{"formula": "Be-doped GaSb (F-43m, 5.5×10²⁰ cm⁻³, 3.12% of Ga sites substituted)", "case": "periodic array of neutral dopants, at the undoped r2SCAN+rVV10 lattice, no spin-orbit coupling", "xc": "TASK on r2SCAN geometries", "remark": "the same calculation in HSE06 missed its lab check", "rise of the absorption edge (undoped host with as many holes in rigid bands) [eV]": 0.504, "optical effective mass (undoped host with as many holes in rigid bands) [m_e]": 0.306, "unscreened plasma energy (undoped host with as many holes in rigid bands) [eV]": 1.57}
{"formula": "cubic BN", "case": "Mg(B) defect, charge +1, spin 1, about C3v symmetry, nucleus: Mg with 4 N at 1.82 to 1.85 Å, part of the defect, 1.85 Å from the atom with the most spin", "xc": "DD-PBE0 on HSE06 geometries", "remark": "probably depends on the cell's size; the isotropic part lacks core polarization", "isotropic ²⁵Mg hyperfine coupling a [MHz]": 10.3, "axial ²⁵Mg hyperfine coupling b (A∥ = a + 2b) [MHz]": 1.62}
{"formula": "amorphous gallium-zinc oxide (1:1 Ga:Zn)", "case": "Ga atom (bonded to 4 O; 2.41 Å from the defect) at interstitial H (charge +1; as a hydroxyl; nearest metals Zn at 2.3 Å, Zn at 2.3 Å, Ga at 2.4 Å, Zn at 2.5 Å and Ga at 3.0 Å)", "xc": "LAK on r2SCAN geometries", "remark": "such values missed their lab check; a learned potential made the glass", "quadrupole coupling C_Q of ⁷¹Ga [MHz]": 19.5}
{"formula": "ordered AlSb0.125As0.875", "sg": "F-43m, No. 216", "case": "Pd(i) defect, an ordered alloy, in the growth that favours it most, with chemical potentials relative to the elements of -1.31 eV for Pd", "xc": "r2SCAN with HSE06 band edges", "remark": "a lower state may be missing; the defect may not keep this charge in a larger cell; not checked against measurements", "formation energy with Fermi level at valence band top (charge +2) [eV]": 2.20, "formation energy with Fermi level at valence band top (charge -1) [eV]": 4.06, "formation energy with Fermi level at valence band top (charge -2) [eV]": 6.22}